When gaseous InMe2(iPr-amd) (name: (N,N'-diisopropylacetamidinato)dimethylindium) is calculated with G0W0@ωB97X-D3(BJ)//ωB97X-D3(BJ) (remark: not checked against measurements), the binding energy of the occupied level numbered 20 from the HOMO, degenerate sets counted once is 18.7 eV, the binding energy of the occupied level numbered 21 from the HOMO, degenerate sets counted once is 20.1 eV, the binding energy of the occupied level numbered 22 from the HOMO, degenerate sets counted once is 21.0 eV, the binding energy of the occupied level numbered 23 from the HOMO, degenerate sets counted once is 22.3 eV, the binding energy of the occupied level numbered 24 from the HOMO, degenerate sets counted once is 22.9 eV and the binding energy of the occupied level numbered 25 from the HOMO, degenerate sets counted once is 23.0 eV.

When gaseous InMeF(dmp) (name: (3-dimethylaminopropyl)fluoro(methyl)indium) is calculated with G0W0@ωB97X-D3(BJ)//ωB97X-D3(BJ) (remark: not checked against measurements), the binding energy of the occupied level numbered 20 from the HOMO, degenerate sets counted once is 23.4 eV, the binding energy of the occupied level numbered 21 from the HOMO, degenerate sets counted once is 23.8 eV, the binding energy of the occupied level numbered 22 from the HOMO, degenerate sets counted once is 25.0 eV, the binding energy of the occupied level numbered 23 from the HOMO, degenerate sets counted once is 29.4 eV and the binding energy of the occupied level numbered 24 from the HOMO, degenerate sets counted once is 32.7 eV.

When gaseous InCl2(NiPr2) (name: dichloro(diisopropylamido)indium) is calculated with G0W0@ωB97X-D3(BJ)//ωB97X-D3(BJ) (remark: not checked against measurements), the binding energy of the occupied level numbered 20 from the HOMO, degenerate sets counted once is 19.7 eV, the binding energy of the occupied level numbered 21 from the HOMO, degenerate sets counted once is 22.6 eV, the binding energy of the occupied level numbered 22 from the HOMO, degenerate sets counted once is 23.2 eV, the binding energy of the occupied level numbered 23 from the HOMO, degenerate sets counted once is 23.6 eV, the binding energy of the occupied level numbered 24 from the HOMO, degenerate sets counted once is 24.2 eV and the binding energy of the occupied level numbered 25 from the HOMO, degenerate sets counted once is 25.3 eV.